Relaxed structures from a DFT study of the reaction PtCl2(CO)2* → PtCl(CO)2* + Cl* on Si-terminated PtSi(011) (axes b < a < c) precovered with 3.8 CH3 per nm²

They can include metastable forms and reference structures, such as a clean host or a free molecule. Learned potentials proposed many of the starting structures, and made any amorphous part.

A slab (C6H18Pt48Si48), relaxed in rev-vdW-DF2 with the first 48 atoms held:
120
Lattice="13.2958 0 0 -5.9615 11.8844 0 0 0 25" pbc="T T F"
Si 6.135 1.099 6
Si 12.101 1.52 6
Si 1.321 4.07 6
Si 7.286 4.491 6
Si -3.494 7.041 6
Si 2.472 7.462 6
Si 4.988 10.012 6
Si -2.342 10.433 6
Pt 3.877 0.831 6.859
Pt 8.06 2.352 6.859
Pt -0.938 3.802 6.859
Pt 3.245 5.323 6.859
Pt 7.544 6.773 6.859
Pt -1.569 8.294 6.859
Pt 2.729 9.744 6.859
Pt 6.912 11.265 6.859
Pt 10.164 0.376 7.21
Pt 1.167 1.826 7.21
Pt 5.35 3.347 7.21
Pt 9.648 4.797 7.21
Pt 0.535 6.318 7.21
Pt 4.834 7.768 7.21
Pt -4.279 9.289 7.21
Pt 0.019 10.739 7.21
Si 7.906 0.108 8.069
Si 10.422 2.658 8.069
Si 3.091 3.079 8.069
Si 5.607 5.629 8.069
Si -1.723 6.051 8.069
Si 0.793 8.601 8.069
Si 6.758 9.022 8.069
Si -4.021 11.572 8.069
Si 4.608 0.151 9.099
Si 7.124 2.701 9.099
Si -0.206 3.122 9.099
Si 2.31 5.672 9.099
Si 8.275 6.093 9.099
Si -2.505 8.643 9.099
Si 3.461 9.065 9.099
Si 5.977 11.615 9.099
Pt 0.567 0.984 9.958
Pt 4.866 2.433 9.958
Pt 9.049 3.955 9.958
Pt 0.051 5.405 9.958
Pt 4.234 6.926 9.958
Pt 8.533 8.376 9.958
Pt -0.58 9.897 9.958
Pt 3.719 11.347 9.958
Pt 6.947 0.466 10.258
Pt 11.184 1.96 10.27
Pt 2.124 3.444 10.265
Pt 6.369 4.929 10.264
Pt -2.692 6.416 10.271
Pt 1.547 7.907 10.257
Pt 5.793 9.389 10.267
Pt -3.263 10.87 10.265
Si 2.847 1.299 11.071
Si 8.948 1.624 11.095
Si -1.967 4.271 11.085
Si 4.125 4.616 11.075
Si 6.52 7.241 11.082
Si -0.692 7.588 11.115
Si 1.693 10.208 11.125
Si 7.79 10.559 11.076
Si -0.455 1.192 12.3
Si 5.49 1.635 12.294
Si 8.04 4.168 12.294
Si 0.696 4.589 12.285
Si 3.234 7.142 12.302
Si 9.191 7.559 12.307
Si -1.599 10.109 12.278
Si 4.356 10.538 12.289
Pt 0.896 6.899 13.024
Pt -3.947 9.871 13.043
Pt 0.367 11.331 13.031
Pt 3.54 0.401 13.147
Pt 10.509 0.96 13.096
Pt 1.526 2.388 13.06
Pt 5.69 3.934 13.06
Pt 10.024 5.36 13.076
Pt 5.214 8.332 13.053
Pt 7.811 1.874 13.156
Pt -1.252 3.379 13.17
Pt 3.008 4.836 13.152
Pt 7.232 6.342 13.161
Pt -1.805 7.833 13.213
Pt 2.415 9.312 13.207
Pt 6.669 10.786 13.152
Si 1.277 0.147 14.131
Si 3.785 2.697 14.128
Si 9.769 3.115 14.133
Si -1.004 5.684 14.127
Si 4.954 6.092 14.126
Si 7.468 8.643 14.131
Si 0.13 9.066 14.162
Si 2.638 11.607 14.154
C 0.9 0.349 15.97
C 4.13 2.458 15.975
C 9.356 3.256 15.968
C -0.601 5.5 15.961
C 4.546 6.309 15.956
C 7.821 8.406 15.976
H -0.139 0.69 16.1
H 8.46 3.88 16.104
H 0.172 4.73 16.102
H 3.537 6.737 16.058
H 5.167 2.748 16.199
H 8.884 8.61 16.177
H 3.995 1.407 16.268
H -0.228 6.46 16.349
H 7.6 7.376 16.29
H 1.574 1.092 16.419
H 9.161 2.255 16.381
H 5.264 6.994 16.431
H 10.194 3.712 16.516
H -1.499 5.213 16.527
H 4.576 5.34 16.475
H -4.933 11.274 16.493
H 3.446 3.086 16.567
H 7.202 9.1 16.567
